Formula  Space group  Case  Functional  Remark  Surface energy [J m⁻²]
Al<sub>2</sub>Co<sub>3</sub>Ge<sub>2</sub>  Immm  (100) facet  DFT-r2SCAN  -  1.61
Al<sub>4</sub>FeMn<sub>3</sub>  P4/mmm  (104) facet  DFT-r2SCAN  -  1.56
ZnCu<sub>6</sub>Si  P-6m2  (20-21) facet  DFT-r2SCAN  -  1.46
Mn<sub>3</sub>N  P6<sub>3</sub>22  (10-10) facet  r2SCAN+rVV10  -  1.78
NiZr<sub>3</sub>O  Cmcm  (011) facet, spin-paired calculation  DFT-r2SCAN  -  1.97
Ca<sub>5</sub>Si<sub>2</sub>N<sub>6</sub>  C2/m  (132) facet  DFT-r2SCAN  -  1.15
TlPd<sub>4</sub>As<sub>3</sub>  Imm2  (011) facet  DFT-r2SCAN  -  0.66
Ni<sub>2</sub>SrGeAs  I4mm  (001) facet, spin-paired calculation  DFT-r2SCAN  -  1.01
Cs₂LiScCl₆  #166  (10-14) face  DFT-r2SCAN  -  0.20
γ-Mg<sub>2</sub>SiO<sub>4</sub>  -  (310) facet  DFT-r2SCAN  -  1.81
MnNb<sub>8</sub>  I4/mmm  (211) facet  DFT-r2SCAN  -  2.43
Mn<sub>2</sub>YGe<sub>2</sub>  I4/mmm  (112) facet  DFT-r2SCAN  -  1.25
baghdadite (ZrCa<sub>3</sub>Si<sub>2</sub>O<sub>9</sub>)  -  (101) facet  DFT-r2SCAN  -  1.12
monticellite (MgCaSiO<sub>4</sub>)  Pnma  (100) facet  DFT-r2SCAN  -  1.17
Ti3Mo3B4  Amm2  (131) surface  DFT-r2SCAN  -  3.13
ZrRhSb  F-43m  (111) surface  DFT-r2SCAN  may be polar  1.87
LaPt2Si  Cmcm  (150) surface  DFT-r2SCAN  -  1.16
Ni<sub>5</sub>TiSc<sub>4</sub>  P4/mmm  (112) facet, spin-paired calculation  DFT-r2SCAN  -  1.65
BaNaBS<sub>3</sub>  P2<sub>1</sub>/c  (100) facet  r2SCAN+rVV10  -  0.50
AlFe<sub>3</sub>Sc<sub>2</sub>  P6<sub>3</sub>/mmc  (21-30) facet  DFT-r2SCAN  -  2.00
Al<sub>5</sub>Mn  R-3c  (10-14) facet  DFT-r2SCAN  -  1.13
FeCoBi<sub>2</sub>O<sub>6</sub>  Cm  (11-1) facet  DFT-r2SCAN  may be polar  0.88
CoY<sub>3</sub>O<sub>6</sub>  Cmc2<sub>1</sub>  (110) facet  DFT-r2SCAN  -  1.08
GaFe<sub>6</sub>  C2/m  (310) facet  DFT-r2SCAN  -  2.35
Li<sub>2</sub>TeS<sub>3</sub>  P2<sub>1</sub>/c  (100) facet  DFT-r2SCAN  -  0.16
ZnCd<sub>3</sub>Se<sub>4</sub>  P-43m  (331) facet  r2SCAN+rVV10  -  0.61
Sr3Cu2Sc2O5S2  I4/mmm  (001) surface  DFT-r2SCAN  -  0.74
PtS  P4<sub>2</sub>/mmc  (101) facet  DFT-r2SCAN  -  0.93
Ni<sub>7</sub>Ca<sub>3</sub>B<sub>2</sub>  R-3m  (0001) facet, spin-paired calculation  DFT-r2SCAN  -  1.33
CaAs<sub>2</sub>P  P-1  (1-10) facet  r2SCAN+rVV10  -  0.71
Hf3ZrC2  R-3m  (10-11) surface  DFT-r2SCAN  -  2.46
Cu2ZnSnSe2S2  Fmm2  (101) surface  DFT-r2SCAN  may be polar  0.46